Calculated properties

CoAl [Pm-3m], B migration by the interstitial mechanism, under 1 bar each of B2H6 and H2, as if the solution stayed dilute and no compound formed by r2SCAN + harmonic transition-state theory (remark: not checked against measurements; run without spin, though r2SCAN would give the crystal moments) → log₁₀[Φ/(atoms m⁻¹ s⁻¹)] at 100 °C -29.5, log₁₀[Φ/(atoms m⁻¹ s⁻¹)] at 400 °C -4.0, log₁₀[Φ/(atoms m⁻¹ s⁻¹)] at 800 °C 7.9
wurtzite GaN [P6₃mc], defect pair of a H interstitial and an Al substitutional on Ga (Hᵢ–Al_Ga), energetically preferred configuration in each charge state by DFT-r2SCAN (remark: not checked against measurements) → relaxation volume at charge +1, Fermi level at the top of the valence band 5.2 Å^3, relaxation volume in charge state +1 with the Fermi level at the conduction band minimum 11.0 Å^3, slope of defect formation energy vs. (001) biaxial tensile strain, charge state +1, Fermi level at VBM -86 meV/%, minimum ∂E_form/∂ε over orientations, uniaxial tension along [100] with lateral relaxation, charge state +1, Fermi level at Ev -30 meV/%, maximum strain derivative of the defect formation energy over orientations, uniaxial tension along [100], charge state +1, Fermi level at the VBM -28 meV/%
a-Si₄O₅N₂, reaction Si-N + NH3 → Si-NH2 + H-N of one molecule with one Si-N bond, one reaction site chosen for its low-lying saddle point, scissile bond 1.81 Å, target Si with a first shell of 2 O and 2 N, leaving N shared by 3 Si at 86° and 150° to the scissile bond by rev-vdW-DF2 on r2SCAN+rVV10 geometries (remark: not checked against measurements; a learned potential made the glass; other bonds change too) → energy of the molecular precursor state relative to the gas-phase molecule plus the empty glass -0.93 eV
reaction intermediate of TaCl₅ + AlH(CH₃)₂ → TaHCl₄ + Al(CH₃)₂Cl (ligand exchange, gas phase), singlet state, old and new bonds both present by ωB97X-D3(BJ) → r_Al–Cl (bond formed during the reaction) 2.28 Å, Al-Cl MBO (bond formed on reaction) 0.63
cubic AsGa, C substitutional on As (C_As), q = -1, point group Td by RPBE at r2SCAN's lattice → ⟨d(C–Ga)⟩ (defect C, 4 neighbors, 64-site cell, 1 k-point) 2.050 Å
sixth intermediate in the aqueous cleavage of the Si-N bond of Si(NH2)2F-NHSiH3 (a cluster model of silicon nitride) by NH2OH (by its O), 3 further explicit waters, etchant at 1 mol/L, associative path; at this point: adduct by ωB97M-V/SMD//B3LYP-D4 → Wiberg bond index (WBI) for the Si-N bond to the departing group 0.42, IAO-derived charge of the silicon center 1.81 e, IAO charge on the leaving N -0.92 e
bare W(110), ordered monolayer of the phosphonic acid C6H6F9O3P (R-PO(OH)2 → RPO3H* + ½ H2, R = 1H,1H,2H,2H-perfluorohexyl), 2.83 molecules per nm², 1 per cell by BEEF-vdW on rev-vdW-DF2 geometries (remark: this kind of calculation missed its lab check; such changes were mostly too negative) → overlayer-induced change in work function ΔW -1.62 eV
amorphous In-Ga-Zn oxide (In:Ga:Zn = 1:2:1), O atom (bonded to 2 Ga and 1 Zn; 3.85 Å from the defect) at interstitial H (charge -1; as H on metal; nearest metals Zn at 1.5 Å, Ga at 2.1 Å, In at 3.3 Å, Zn at 3.4 Å and Ga at 3.5 Å) by HSE06 on r2SCAN geometries (remark: such values missed their lab check; a learned potential made the glass; usually not the lowest form at this charge; includes a lasting rearrangement of the glass) → C_Q (e²qQ/h) of ¹⁷O 6.27 MHz
Re on S's site in free-standing monolayer 2H-MoS2 by rev-vdW-DF2 (remark: a lower bound, as the guest's own compounds aren't counted; not checked against measurements) → neutral defect formation energy under Mo-rich conditions, with μ_Re referenced to hcp Re 4.99 eV, neutral defect formation energy under S-rich conditions, with μ_Re referenced to hcp Re 6.33 eV
diffusion of the Ru vacancy along the Σ9 (221)[1-10] symmetric tilt grain boundary in CsCl-type RuAl by RPBE (remark: not checked against measurements) → diffusion barrier along [11̄0] 1.58 eV, diffusion barrier along [114̄] 2.53 eV, lowest-direction migration energy relative to bulk -0.38 eV, migration barrier in the easiest direction minus the bulk's, plus the segregation energy -1.14 eV
(2×1)-reconstructed Si₀.₅Ge₀.₅(100) surface with every dimer atom capped by a single H, after adsorbing 6.5 × 10¹⁴ O atoms/cm², surface unit cell of 1.23 nm² by r2SCAN+rVV10 (remark: a rebuilt layer, which a real surface needn't reach; one random arrangement of the alloy; this method missed its lab check on level shifts) → change in vacuum level on surface modification, aligned to the potential in the slab interior 0.26 eV
reaction Si3H8* → SiH3SiHSiH3* + H* on Si-terminated CoSi2(111) precovered with 6.3 CH2CHCH2 per nm², 1.12 nm² surface supercell by harmonic transition-state theory on RPBE//rev-vdW-DF2 (remark: the surface itself rearranges; the search may have missed a lower arrangement of the layer; the barrier may be too low, as DFT didn't follow the whole path) → log10 γ (reaction probability per gas-phase collision with the surface, no blocking by the layer, 300 °C) -32.1
dissociation of adsorbed SiFN(CH₃)₂ into adsorbed N(CH₃)₂ and SiF on the Si-terminated TaSi₂(101̄2) surface by harmonic transition-state theory on r2SCAN+rVV10//rev-vdW-DF2 (remark: the same calculation in rev-vdW-DF2 missed its lab check on barriers) → base-10 logarithm of the forward reaction rate constant in s⁻¹ at 200 °C 8.9, base-10 logarithm of the forward reaction rate constant in s⁻¹ at 300 °C 9.7, base-10 logarithm of the forward reaction rate constant in s⁻¹ at 400 °C 10.2, log10 of the reverse rate constant in s⁻¹ at 300 °C, per site at unit coverages 7.7
Al₃Sc (211) surface [Pm3̄m], outer planes as cut: Al2/AlSc/Al2/AlSc at depths of 0.0/0.8/1.7/2.5 Å by RPBE//rev-vdW-DF2 (remark: not checked against measurements) → vacuum work function 4.06 eV
beta-MoSi₂, F interstitial (Fᵢ) by DFT-r2SCAN (remark: may be far off, from a poor partition) → Bader charge on F for defect charge state q = +1 -1.02 e, Bader charge on F for defect charge state q = -1 -0.99 e
the gas-phase dissociative ionization e⁻ + TeH(SH) → Te(SH) + H⁺ + 2 e⁻ by B2GP-PLYP-D3(BJ)//ωB97X-D3(BJ) (remark: not checked against measurements) → thermodynamic energy threshold E_thr at 0 K 16.05 eV
the sixth transition state in the aqueous cleavage of the Si-N bond of SiF2-NH in the ring SiF2NH(SiH2NH)2 (a cluster model of silicon nitride) by acid hydrolysis with H3O⁺, 3 further explicit waters, etchant at 1 mol/L, associative path; at this point: 2 H transfers by ωB97M-V/SMD//B3LYP-D4 → Wiberg bond index (WBI) for the Si-N bond to the departing group 0.42, IAO-derived charge of the silicon center 1.88 e, IAO charge on the leaving N -0.94 e
Ga-doped wurtzite Al₀.₆₇Sc₀.₃₃N with Ga on 25% of cation sites, fully relaxed, single Al₂₀Sc₁₆Ga₁₂N₄₈ SQS by r2SCAN+rVV10 → density (ρ) 4.064 g/cc, ω_eff,⊥ of the polar phonons (⊥ c) 584 cm^-1, effective polar phonon frequency parallel to c 483 cm^-1
single gas-phase pair of neutral Ta and Os atoms, lowest electronic state found, unrestricted calculation by scalar-relativistic r2SCAN → number of spin-up minus spin-down electrons with the atoms 1.3 Å apart 1, number of spin-up minus spin-down electrons with the atoms 1.4 Å apart 1, number of spin-up minus spin-down electrons with the atoms 1.5 Å apart 1, number of spin-up minus spin-down electrons with the atoms 1.6 Å apart 1, number of spin-up minus spin-down electrons with the atoms 1.8 Å apart 1, number of spin-up minus spin-down electrons with the atoms 2 Å apart 1
HBr-adsorbed Ge(100) (θ = 1.6 HBr/nm², clean starting surface: p(2×2), buckled dimers), reaction HBr(g) → HBr(surface, split or whole), surface unit cell of 1.28 nm² by r2SCAN+rVV10 (remark: this method missed its lab check on metals) → average reaction energy from zero to this coverage -2.16 eV, mean ΔE_rxn from 0.8 nm⁻² up to this coverage -2.17 eV
interstitial H in amorphous InGaZnO4 of low density (5.53 g/cm³), charge +1, as a hydroxyl whose O is bonded to Zn at 2.05 Å, In at 2.12 Å, with the next O 2.5 Å from H by DFT-r2SCAN (remark: a learned potential made the glass; this method's wavenumbers just missed their lab check) → ω(O-H), harmonic stretch 3744 cm^-1, O-H bond length 0.967 Å, q_Bader(H) 0.57 e
In monovacancy in a free-standing InSe monolayer by r2SCAN+rVV10 (remark: not checked against measurements) → formation energy in the neutral charge state (μ_In from bulk In) 2.84 eV, neutral defect formation energy (In-rich) 2.84 eV, neutral defect formation energy (Se-rich) 1.64 eV
pristine Ru(0001), reaction Mo(NtBu)2(NMe2)2 → Mo(NtBu)(NMe2)2* + NtBu* (Mo(NtBu)2(NMe2)2 = bis(tert-butylimido)bis(dimethylamido)molybdenum), at a gas pressure of 10 Pa, in a 1.57 nm² simulation cell by transition-state theory on optB88-vdW//r2SCAN+rVV10 (remark: r2SCAN+rVV10 missed its lab check on sticking probabilities; other bonds change too; with estimated vibrations) → log10 k_fwd (k_fwd in s⁻¹, adsorbed reactant) at 250 °C 11.4
polar orthorhombic (Pca21) Hf0.5Zr0.5O2 with Gd on 6.25% of the cation sites and compensating vacancies on 1.56% of the O sites, (111) film at -2% biaxial strain, one quasi-random Hf15Zr15Gd2O63 cell, uniform polarization reversal with oxygen crossing the cation planes, through Pbcm by DFT-r2SCAN (remark: not checked against measurements) → ferroelectric switching energy barrier 141.3 meV per formula unit, energy offset of the reversed-polarization state from the starting state, without dopant migration 10.2 meV per formula unit, spontaneous polarisation along c, taken as half the switched charge 66.0 μC cm⁻²
surface reaction CH₃NCH₂_ads → CH₃NCH_ads + H_ads on single-crystal Mo(110) by RPBE//rev-vdW-DF2 → transition-state energy relative to the adsorbed reactant 0.38 eV, Ea,app (from the gas-phase reactant) -1.22 eV
Al_i in amorphous CaMgSi₂O₆, charge state +2, averaged over the lowest-energy site in each cell by DFT-r2SCAN (remark: this method missed its lab check; a learned potential made the glass; charge or spin leaves the guest in some cells) → distance from Al to its nearest neighbor 1.75 Å
diamond cubic Si [Fd3̄m], B-vacancy complex (v_Si–B_Si), charge -1, spin 1, about C3v symmetry, nucleus: Si with 4 Si at 2.36 to 2.37 Å, 2.37 Å from the atom with the most spin, mean of 6 alike by DFT-HSE06 → Voronoi spin population of the atom 0.047 electrons, PAW-sphere s spin population of the atom 0.003 electrons, p-orbital spin population in the atom's PAW sphere 0.011 electrons, d-projected spin magnetization within the atom's PAW sphere 0.003 electrons
the reaction SiCl2CH3* → CH3* + SiCl2* on Si-terminated ZrSi2(021) (axes c < a < b) by rev-vdW-DF2 (remark: this method missed its lab check) → transition-state energy relative to the adsorbed reactant 1.55 eV
amorphous Ga-Zn-O with Ga:Zn = 1:5, Ga atom (bonded to 4 O; 3.23 Å from the defect) at interstitial H (charge -1; as H on metal; nearest metals Zn at 1.7 Å, Zn at 2.0 Å, Zn at 2.2 Å, Zn at 3.0 Å and Ga at 3.2 Å) by LAK on r2SCAN geometries (remark: such values missed their lab check; a learned potential made the glass; usually not the lowest form at this charge) → ⁷¹Ga C_Q 15.3 MHz
Cu [Fm3̄m], under (001)[110] shear, all other stress components relaxed by DFT-r2SCAN (remark: past the first instability in r2SCAN) → lowest vibrational frequency of a small supercell strained 17.5% in shear (rigid translations removed, imaginary shown as negative) 0.17 THz
monoclinic HfO₂ [P2₁/c], Hf self-interstitial (Hfᵢ), charge -1, spin 1/2, about C1 symmetry, nucleus: Hf with 7 O at 2.08 to 2.32 Å and 1 Hf at 2.61 Å, 2.61 Å from the atom with the most spin by DD-PBE0 on HSE06 geometries (remark: hardly checked against measurements for such a metal; the orbital term is left out, and may be large; the isotropic part lacks core polarization) → ¹⁷⁷Hf isotropic hyperfine parameter a_iso -13.5 MHz, axial hyperfine constant b of hafnium-177 with A∥ = a + 2b 4.63 MHz
amorphous Ga₂O₃, Ga atom (bonded to 4 O; 3.29 Å from the defect) at an O vacancy holding two H (charge 0; as two H on metals; the missing O was bonded to 4 Ga; nearest metals Ga at 1.8 Å, Ga at 2.1 Å, Ga at 2.2 Å, Ga at 2.3 Å and Ga at 3.2 Å) by HSE06 on r2SCAN geometries (remark: such values missed their lab check; a learned potential made the glass) → ⁷¹Ga C_Q 9.3 MHz